DFT results

DFT-r2SCAN predicts that a Zn atom (bonded to 4 O; 3.14 Å from the defect) at an O vacancy holding one H (charge +1; as H on metal; the missing O was bonded to 2 In and 2 Zn; nearest metals In at 2.0 Å, Zn at 2.2 Å, Zn at 2.2 Å, In at 2.6 Å and Zn at 3.2 Å) in amorphous InGaZnO₄ (remark: not checked against measurements; a learned potential made the glass; without the cell's charged background, about 0.2 eV higher per unit of positive charge; with the core hole its sign may differ) has an initial-state Zn 1s core-level shift (CLS) from the mean Zn binding energy in the defect-free film of 0.27 eV and an initial-state Zn 1s core-level binding energy shift relative to the same atom in the defect-free structure of 0.11 eV.
r2SCAN+rVV10 predicts that the reaction F* + aniline → NHPh* + HF on a-SiO₂ (F coverage: 4.1 nm⁻²) (1.45 nm² surface unit cell) (remark: one patch of a glass that a learned potential made; the slab has a lower form) has a length of the N-Si bond created by the reaction, measured in the product of 1.70 Å.
rev-vdW-DF2 predicts that cyclo[C(CHC)CHCHCHCHCH]* + * → cyclo[C(CC)CHCHCHCHCH]* + H* over Mo(111) has a d(C–H) at the transition state for the bond being cleaved of 1.58 Å, an absolute value of the transition-state imaginary frequency, frozen slab of 967 cm-1, a transition-state net Bader charge of the adsorbate of -2.26 e and an E_ZPE(TS) − E_ZPE(IS) of -0.23 eV.
DFT-PBEsol gives the band of the B-Cl stretch of Cl bonded to B (mixed with the Si-B stretch of B bonded to two Cl and Si; one mode per cell) at the reacting site after the step BCl3(g) → BCl2* + Cl* (at the two atoms of one dimer (bare Si and bare Si)) on Si(001)-2×1 with adsorbed H on all spectator sites (2.4 nm² supercell) (remark: not checked against measurements; the product may have lower forms) an IR intensity per cell with the field normal to the surface of 47 km/mol.
transition-state theory on rev-vdW-DF2//r2SCAN+rVV10 predicts that the reaction C3H7O* → C3H6 + O* + H* at a full inhibitor layer of isopropanol (bound by iPrOH → C3H7O* + ½ H2; 3.8 per nm²) on Ru(0001) (clean surface) (1.57 nm² surface unit cell) (remark: r2SCAN+rVV10 missed its lab check on layers' densities and losses; other bonds change too; the loss may only thin the layer; the product can fall back, so it assumes a further step that takes 1 s; the products may lie far above their lowest places; the saddle may be that of another motion; with estimated vibrations) has a log10 of the site-normalized net reaction rate in s⁻¹ at 150 °C, with competing channels neglected of 1.9, a log10 of the site-normalized net reaction rate in s⁻¹ at 250 °C, with competing channels neglected of 2.0, a log10 of the site-normalized net reaction rate in s⁻¹ at 350 °C, with competing channels neglected of 1.6 and a log10 of the site-normalized net reaction rate in s⁻¹ at 450 °C, with competing channels neglected of 1.4.
transition-state theory on r2SCAN+rVV10 gives the reaction SiH4(g) → SiH3* + H* (dissociative adsorption; SiH3 goes to the C atom and H to the Si atom) at an atom of a step's edge and a top atom bonded to it (bare C and bare Si) on otherwise H-covered 4H-SiC(0001) with bilayer steps (2.62 nm² cell) (remark: this method missed its lab check on barriers) a lg(r/s⁻¹) per free surface site, gas → TS, 1 Torr, 1100 °C of 3.2, a lg(r/s⁻¹) per free surface site, gas → TS, 1 Torr, 1350 °C of 3.1, a lg(r/s⁻¹) per free surface site, gas → TS, 1 Torr, 1600 °C of 3.1 and a log10 of the rate coefficient in s⁻¹ for crossing the barrier out of the adsorbed state at 1100 °C of 10.8.
r2SCAN+rVV10//rev-vdW-DF2 gives the elementary step NH₃(ads) + O(ads) → NH₂(ads) + OH(ads) on the Al-terminated (110) surface of Al₃Ti (remark: the same calculation in rev-vdW-DF2 missed its lab check; the barrier may be too low, as DFT didn't follow the whole path) an activation energy relative to the separately adsorbed reactants of 1.17 eV.
r2SCAN+rVV10 gives a free-standing (111) film of 5 cation layers cut from monoclinic (P21/c) HfO2 (with 3 HCl taken up on each face per 49 Å² cell) (remark: not checked against measurements; sensitive to the arrangement of H) a mean cation–O bond length for 4-coordinate O on the higher-vacuum-level side of 2.17 Å, an average partial charge (Bader) of O with cation coordination number 4 at the higher-vacuum-level termination of -1.34 e, an avg. bond length of OH bound to 2 cations (higher-E_vac face) of 2.09 Å, an atoms-in-molecules (AIM) charge averaged over OH species bonded to 2 cations on the face with the higher-lying vacuum level of -0.69 e, a mean bond distance of H₂O attached to 1 cation on the side with the higher vacuum level of 2.21 Å and a mean q_Bader of H₂O bound to 1 cation (face with higher E_vac) of 0.05 e.
DFT-r2SCAN gives a Fe interstitial in beta-Si₃N₄ (total spin moment of 2 μB in the -2 charge state and 1 μB in the -3 charge state) (remark: the same atoms are lower as another defect; may be a broken-symmetry spin state; such energies were too low in their lab check) a Franck-Condon photoionization energy for electron release from charge -3 of 1.14 eV and a vertical emission energy for radiative hole capture at charge state -3 of 3.85 eV.